{"compound": "NbAlSr4O8", "space_group": "P21/c, monoclinic", "method": "DFT (r2SCAN)", "second-order elastic constant C46 [GPa]": -1.0}
{"compound": "perovskite-type VCdO3", "method": "r²SCAN+U", "second-order elastic constant C11 [GPa]": 326, "second-order elastic constant C12 [GPa]": 142, "second-order elastic constant C13 [GPa]": 163, "second-order elastic constant C22 [GPa]": 310, "second-order elastic constant C23 [GPa]": 116, "second-order elastic constant C33 [GPa]": 329}
{"compound": "Pt2La3Si4", "space_group": "C2/m, monoclinic", "method": "DFT (r2SCAN)", "second-order elastic constant C11 [GPa]": 161, "second-order elastic constant C12 [GPa]": 74.0, "second-order elastic constant C13 [GPa]": 66.5, "second-order elastic constant C22 [GPa]": 176, "second-order elastic constant C23 [GPa]": 78.0, "second-order elastic constant C33 [GPa]": 170}
{"compound": "C18H46Cl2N2O2Si2", "space_group": "P-1, triclinic", "method": "r²SCAN+rVV10", "second-order elastic constant C45 [GPa]": -0.6, "second-order elastic constant C46 [GPa]": -1.2, "second-order elastic constant C56 [GPa]": -1.2}
{"compound": "C20H20N2O8Zn", "space_group": "P-1, triclinic", "method": "r²SCAN+rVV10", "second-order elastic constant C24 [GPa]": -0.4, "second-order elastic constant C25 [GPa]": -0.2, "second-order elastic constant C26 [GPa]": -0.9, "second-order elastic constant C34 [GPa]": 24.7, "second-order elastic constant C35 [GPa]": -7.1, "second-order elastic constant C36 [GPa]": -3.1}
{"compound": "Ca2Ag2In", "space_group": "C2/c", "method": "DFT (r2SCAN)", "second-order elastic constant C46 [GPa]": 2.6}
{"compound": "IrErGe", "space_group": "Pnma, orthorhombic", "method": "DFT (r2SCAN)", "second-order elastic constant C11 [GPa]": 236, "second-order elastic constant C12 [GPa]": 75.3, "second-order elastic constant C13 [GPa]": 113, "second-order elastic constant C22 [GPa]": 253, "second-order elastic constant C23 [GPa]": 138, "second-order elastic constant C33 [GPa]": 235}
{"compound": "CaMnTiP3O12", "space_group": "Cc, monoclinic", "method": "r²SCAN+U", "second-order elastic constant C44 [GPa]": 61.2, "second-order elastic constant C55 [GPa]": 20.6, "second-order elastic constant C66 [GPa]": 37.0, "second-order elastic constant C15 [GPa]": 8.4, "second-order elastic constant C25 [GPa]": 1.6, "second-order elastic constant C35 [GPa]": 3.9}
{"compound": "Al3BC3", "space_group": "P63/mmc, hexagonal", "method": "DFT (r2SCAN)", "second-order elastic constant C11 [GPa]": 309, "second-order elastic constant C12 [GPa]": 112, "second-order elastic constant C13 [GPa]": 61.9, "second-order elastic constant C33 [GPa]": 344, "second-order elastic constant C44 [GPa]": 25.0}
{"compound": "BeZnTe2", "space_group": "Pmn21, orthorhombic", "method": "r²SCAN+rVV10", "second-order elastic constant C44 [GPa]": 42.2, "second-order elastic constant C55 [GPa]": 41.6, "second-order elastic constant C66 [GPa]": 22.1}
{"compound": "ordered Mg0.5Hg0.25Cd0.25S", "space_group": "I-42m, tetragonal", "method": "DFT (r2SCAN)", "second-order elastic constant C11 [GPa]": 74.3, "second-order elastic constant C12 [GPa]": 53.2, "second-order elastic constant C13 [GPa]": 52.5, "second-order elastic constant C33 [GPa]": 69.9, "second-order elastic constant C44 [GPa]": 26.9, "second-order elastic constant C66 [GPa]": 27.3}
{"compound": "ordered MgGa1.5Al1.5", "space_group": "Pmmm, orthorhombic", "method": "DFT (r2SCAN)", "second-order elastic constant C44 [GPa]": 25.0, "second-order elastic constant C55 [GPa]": 19.3, "second-order elastic constant C66 [GPa]": 28.4}
{"compound": "AuEuAs", "space_group": "P63/mmc, hexagonal", "method": "DFT (r2SCAN)", "second-order elastic constant C11 [GPa]": 142, "second-order elastic constant C12 [GPa]": 62.5, "second-order elastic constant C13 [GPa]": 38.6, "second-order elastic constant C33 [GPa]": 77.2, "second-order elastic constant C44 [GPa]": 30.0}
{"compound": "HgAsP", "space_group": "C2, monoclinic", "method": "r²SCAN+rVV10", "second-order elastic constant C44 [GPa]": 4.1, "second-order elastic constant C55 [GPa]": 15.1, "second-order elastic constant C66 [GPa]": 8.4, "second-order elastic constant C15 [GPa]": -1.0, "second-order elastic constant C25 [GPa]": -1.3, "second-order elastic constant C35 [GPa]": 0.1}
{"compound": "Ti4Mo5", "space_group": "C2/m", "method": "DFT (r2SCAN)", "second-order elastic constant C11 [GPa]": 279, "second-order elastic constant C12 [GPa]": 153, "second-order elastic constant C13 [GPa]": 130, "second-order elastic constant C22 [GPa]": 240, "second-order elastic constant C23 [GPa]": 151, "second-order elastic constant C33 [GPa]": 282}
{"compound": "Ta3Rh5", "space_group": "Cmmm", "method": "DFT (r2SCAN)", "second-order elastic constant C44 [GPa]": 135, "second-order elastic constant C55 [GPa]": 119, "second-order elastic constant C66 [GPa]": 108}
{"compound": "BiLa3", "space_group": "Pm-3m, cubic", "method": "r²SCAN+rVV10", "second-order elastic constant C11 [GPa]": 67.6, "second-order elastic constant C12 [GPa]": 37.4, "second-order elastic constant C44 [GPa]": 32.9}
{"compound": "Ce2K2S5", "space_group": "Cmce, orthorhombic", "method": "r²SCAN+rVV10", "second-order elastic constant C11 [GPa]": 76.8, "second-order elastic constant C12 [GPa]": 17.1, "second-order elastic constant C13 [GPa]": 17.4, "second-order elastic constant C22 [GPa]": 91.1, "second-order elastic constant C23 [GPa]": 50.9, "second-order elastic constant C33 [GPa]": 90.9}
{"compound": "ordered Ta0.25Nb0.75C", "space_group": "Cmmm, orthorhombic", "method": "DFT (r2SCAN)", "second-order elastic constant C44 [GPa]": 185, "second-order elastic constant C55 [GPa]": 282, "second-order elastic constant C66 [GPa]": 185}
{"compound": "Cd2AsO4F", "space_group": "C2/c, monoclinic", "method": "DFT (r2SCAN)", "second-order elastic constant C46 [GPa]": 2.2}
{"compound": "Ba2IrGa2", "space_group": "R-3m", "method": "r²SCAN+rVV10", "second-order elastic constant C11 [GPa]": 84.8, "second-order elastic constant C12 [GPa]": 49.5, "second-order elastic constant C13 [GPa]": 3.3, "second-order elastic constant C33 [GPa]": 31.9, "second-order elastic constant C44 [GPa]": 0.2, "second-order elastic constant C14 [GPa]": -0.8}
{"compound": "Cs2HgB9Se9", "space_group": "P-1", "method": "DFT (r2SCAN)", "second-order elastic constant C45 [GPa]": -1.3, "second-order elastic constant C46 [GPa]": -1.5, "second-order elastic constant C56 [GPa]": 1.4}
{"compound": "Ni2CoMn3P6O24", "space_group": "P1, triclinic", "method": "r²SCAN+U", "second-order elastic constant C11 [GPa]": 221, "second-order elastic constant C12 [GPa]": 123, "second-order elastic constant C13 [GPa]": 109, "second-order elastic constant C22 [GPa]": 231, "second-order elastic constant C23 [GPa]": 105, "second-order elastic constant C33 [GPa]": 243}
{"compound": "GaZrGe", "space_group": "Cmcm, orthorhombic", "method": "DFT (r2SCAN)", "second-order elastic constant C11 [GPa]": 205, "second-order elastic constant C12 [GPa]": 61.3, "second-order elastic constant C13 [GPa]": 110, "second-order elastic constant C22 [GPa]": 157, "second-order elastic constant C23 [GPa]": 59.3, "second-order elastic constant C33 [GPa]": 214}
{"compound": "Au6Ni", "space_group": "C2/m, monoclinic", "method": "DFT (r2SCAN)", "remark": "elastically unstable", "second-order elastic constant C44 [GPa]": 10.5, "second-order elastic constant C55 [GPa]": 33.1, "second-order elastic constant C66 [GPa]": 17.0, "second-order elastic constant C15 [GPa]": 2.3, "second-order elastic constant C25 [GPa]": 31.7, "second-order elastic constant C35 [GPa]": -1.7}
{"compound": "ordered Ba0.75Sr0.25MgF4", "space_group": "Cm, monoclinic", "method": "DFT (r2SCAN)", "second-order elastic constant C11 [GPa]": 85.4, "second-order elastic constant C12 [GPa]": 47.2, "second-order elastic constant C13 [GPa]": 40.6, "second-order elastic constant C22 [GPa]": 148, "second-order elastic constant C23 [GPa]": 57.6, "second-order elastic constant C33 [GPa]": 89.8}
{"compound": "Cu3HfSi2", "space_group": "C2/m, monoclinic", "method": "DFT (r2SCAN)", "second-order elastic constant C46 [GPa]": 8.2}
{"compound": "P3N3Br3F3", "space_group": "Cmc21, orthorhombic", "method": "r²SCAN+rVV10", "second-order elastic constant C11 [GPa]": 22.2, "second-order elastic constant C12 [GPa]": 12.1, "second-order elastic constant C13 [GPa]": 5.4, "second-order elastic constant C22 [GPa]": 17.1, "second-order elastic constant C23 [GPa]": 3.4, "second-order elastic constant C33 [GPa]": 21.6}
{"compound": "IrCa3O6", "space_group": "P21/c, monoclinic", "method": "DFT (r2SCAN)", "second-order elastic constant C44 [GPa]": 65.1, "second-order elastic constant C55 [GPa]": 48.9, "second-order elastic constant C66 [GPa]": 74.5, "second-order elastic constant C15 [GPa]": -1.7, "second-order elastic constant C25 [GPa]": 15.1, "second-order elastic constant C35 [GPa]": -15.1}
{"compound": "C38H30S2", "space_group": "P-1, triclinic", "method": "r²SCAN+rVV10", "second-order elastic constant C24 [GPa]": -0.1, "second-order elastic constant C25 [GPa]": -0.3, "second-order elastic constant C26 [GPa]": 0.5, "second-order elastic constant C34 [GPa]": -4.8, "second-order elastic constant C35 [GPa]": -4.6, "second-order elastic constant C36 [GPa]": 2.0}
{"compound": "RhTa2Zr2", "space_group": "I4/mmm, tetragonal", "method": "DFT (r2SCAN)", "second-order elastic constant C11 [GPa]": 232, "second-order elastic constant C12 [GPa]": 124, "second-order elastic constant C13 [GPa]": 127, "second-order elastic constant C33 [GPa]": 236, "second-order elastic constant C44 [GPa]": 59.9, "second-order elastic constant C66 [GPa]": 57.6}
{"compound": "Y4SiTe3", "space_group": "Cmmm, orthorhombic", "method": "r²SCAN+rVV10", "second-order elastic constant C44 [GPa]": 27.6, "second-order elastic constant C55 [GPa]": 70.4, "second-order elastic constant C66 [GPa]": 26.9}